- F_O in amorphous In-Ga-Zn-O (In:Ga:Zn = 2:3:1), on a threefold O site with Ga (1.87, 1.93 Å) and In (2.18 Å) neighbors in the defect-free host, Fermi energy at the conduction band edge, with respect to ½F2 and ½O2: HISS (remark: a learned potential made the glass; not checked against measurements; one site in one model) E_form, charge state +1 -0.44 eV, E_form, charge state -1 1.66 eV
- interstitial O in amorphous In-Zn oxide (In:Zn = 5:1), at a site where it rests at charge 0 as a peroxide ion, with O bonded to Zn at 2.05 Å, In at 2.30 Å, In at 2.37 Å, and O bonded to In at 2.12 Å, In at 2.23 Å, In at 2.39 Å, Fermi level at the conduction band minimum, against ½O2: HSE06 (relaxed in HSE06) (remark: a learned potential made the glass; not checked against measurements, and a related check on crystals missed; one site in one model; includes a lasting rearrangement of the glass) E_form, charge state -1 0.22 eV
- Cl_i in a-In-Ga-Zn-O (In:Ga:Zn = 4:1:1), at a site where it rests at charge -1 as a chloride ion, with Cl bonded to Zn at 2.31 Å, Zn at 2.52 Å, In at 2.63 Å, Fermi level at the conduction band minimum, against ½Cl2: HSE06 (remark: a learned potential made the glass; not checked against measurements; one site in one model; includes a lasting rearrangement of the glass) E_form, charge state -1 -0.86 eV
- CH3CH2C adsorbate on a Si/Ti-terminated (131) slab of C54-type TiSi2 (bulk axes a < b < c): RPBE//rev-vdW-DF2 (remark: the same calculation in rev-vdW-DF2 missed its lab check) formation energy relative to CH4(g) and H2(g) 2.93 eV
- star-C4 adsorbed on Si-terminated IrSi(011) (axes b < a < c), star-C4: three bare carbon atoms around a fourth: rev-vdW-DF2 (remark: this method missed its lab check) formation energy relative to CH4(g) and H2(g) 8.77 eV
- Ni(CH3CH(CH3)NC(CH3)NC(CH3)CH3) adsorbed on Ni-terminated δ-Ni2Si(100) (axes b < a < c): optB88-vdW//rev-vdW-DF2 (remark: the same calculation in rev-vdW-DF2 missed its lab check) formation energy referenced to solid Ni and gas-phase CH4, NH3 and H2 5.24 eV
- Ru(CH3NC(CH3)NCH2) fragment adsorbed on the (10-11) surface of ruthenium: rev-vdW-DF2 (remark: this method missed its lab check) formation energy referenced to solid Ru and gas-phase CH4, NH3 and H2 3.50 eV
- O vacancy near the SiO2/4H-SiC(11-20) interface, 3.9 Å into the amorphous SiO2 from interface 1, at a site bonded to 2 Si, Fermi level at the VBM of 4H-SiC, against O2 molecules: r2SCAN (remark: one site in one model; not checked against measurements) E_form(q = +1) 7.47 eV, E_form(q = 0) 5.66 eV
- interstitial H near the interfaces of HfO2 over SiO2 on Si(001), 1.0 Å into the Si from interface 1, the upper (001) face of Si against SiO2, bonded to 2 Si at charge +1, bonded to 1 Si at charge -1, Fermi level at the VBM of Si, against H2 molecules: HSE06 (remark: one site in one model; not checked against measurements) E_form(q = +1) 0.53 eV
- F_O in amorphous In-Ga-Zn-O (In:Ga:Zn = 4:2:3), O site originally coordinated by three Zn (1.92, 1.99, 2.00 Å) and one In (2.17 Å), EF at the CBM, referenced to ½F2 and ½O2: HSE06 (relaxed in HSE06) (remark: a learned potential made the glass; not checked against measurements; one site in one model; the glass itself moved as HSE06 relaxed it) E_form, charge state +1 -0.65 eV
- MoF adsorbed on the Mo(110) surface precovered with 10.7 × 10^14 C atoms/cm², supercell area of 1.12 nm²: RPBE//rev-vdW-DF2 (remark: the same calculation in rev-vdW-DF2 missed its lab check on clean surfaces; the surface itself rearranges; the layer rearranges into a lower form than its reference; the layer has a lower arrangement that the search missed; may include a further rebuilding of the surface) E_form (ref. Mo(s), HF(g), H2(g)) -1.87 eV, change in E_ads with respect to the pristine surface (positive = less strongly bound) -1.53 eV
- AlHCp adsorbed on Al-terminated Al3Ta(110): optB88-vdW//rev-vdW-DF2 (remark: the same calculation in rev-vdW-DF2 missed its lab check) E_form (ref. Al(s), CH4(g), H2(g)) 4.69 eV
- W(C2H4) adsorbed on the W (110) facet: rev-vdW-DF2 (remark: this method missed its lab check) E_form (ref. W(s), CH4(g), H2(g)) 1.88 eV
- Ti(N(CH3)2)2(NH) adsorbed on N/Ti-terminated TiN(100): optB88-vdW//rev-vdW-DF2 (remark: the same calculation in rev-vdW-DF2 missed its lab check) formation energy referenced to solid Ti and gas-phase CH4, NH3 and H2 -0.08 eV
- HCOO adsorbed on the Co (0001) facet: optB88-vdW//rev-vdW-DF2 (remark: the same calculation in rev-vdW-DF2 missed its lab check) E_f [H2O(g)/CH4(g)/H2(g) reference] 0.85 eV
- CCHCHCHCO adsorbed on the Ni (111) facet: rev-vdW-DF2 (remark: this method missed its lab check) E_f [CH4(g)/H2O(g)/H2(g) reference] 5.70 eV
- single F-for-O substitution in a low-density model of amorphous InGaZnO4 at 5.24 g/cm³, on a threefold O site with Ga (1.80, 1.87 Å) and Zn (1.95 Å) neighbors in the defect-free host, Fermi energy at the conduction band edge, with respect to ½F2 and ½O2: HISS (remark: a learned potential made the glass; not checked against measurements; one site in one model; the ion has left its site, so it's more like an interstitial near a neutral vacancy) E_form, charge state -1 0.32 eV
- SiCl3 on Si-terminated tetragonal MoSi2(112) with 7.3 preadsorbed N atoms per nm², supercell area of 1.24 nm²: optB88-vdW//rev-vdW-DF2 (remark: the same calculation in rev-vdW-DF2 missed its lab check on clean surfaces; the surface itself rearranges; the layer rearranges into a lower form than its reference; may include a further rebuilding of the surface) E_f [HCl(g)/SiH4(g)/H2(g) reference] -3.29 eV
- one added water molecule (whole or as two hydroxyls) in amorphous In-Zn oxide (In:Zn = 1:3), mean over sites beside voids, Fermi level at the conduction band minimum, against water vapour: r2SCAN (remark: a learned potential made the glass; not checked against measurements, and a related check on crystals missed; without dispersion; the sites that gave a value needn't be typical) formation energy (charge 0, as a whole molecule) -0.54 eV
- N_O in amorphous In-Zn oxide (In:Zn = 2:1), O site with Zn–O = 1.90 Å and In–O = 2.05, 2.08 Å before defect formation, EF = E_CBM, chemical potentials from ½N2 and ½O2: HSE06 (remark: a learned potential made the glass; not checked against measurements, and a related check on crystals missed; one site in one model) E_form, charge state +1 4.61 eV
- MoO2(HCl)(NH2)Cl(ads) on β-Mo2N(001) (Mo/N-term.): rev-vdW-DF2 (remark: this method missed its lab check; some starts fell apart, so it may be short-lived) formation energy E_f with respect to solid molybdenum and gaseous HCl, NH3, H2O and H2 -5.81 eV
- atomic Al adsorbed on Al/Ir-terminated IrAl(110): r²SCAN+rVV10//rev-vdW-DF2 (remark: the same calculation in rev-vdW-DF2 missed its lab check) formation energy relative to Al(s) -0.91 eV
- a-Al2O3/a-InGaZn4O7 interface with a nearby oxygen vacancy, layer: amorphous InGaZn4O7, distance from interface 1: 5.0 Å, bonded atoms: 1 Ga + 3 Zn, Fermi level: VBM of a-InGaZn4O7, reference: O2 molecules: r2SCAN (remark: one site in one model; includes a wider rearrangement of the stack; a lower structure may be missing; not checked against measurements) E_form(q = +2) 1.23 eV
- SiHI adsorbed on the Co/Si-terminated CoSi2(110) surface: r²SCAN+rVV10//rev-vdW-DF2 (remark: the same calculation in rev-vdW-DF2 missed its lab check) E_f [SiH4(g)/HI(g)/H2(g) reference] -1.85 eV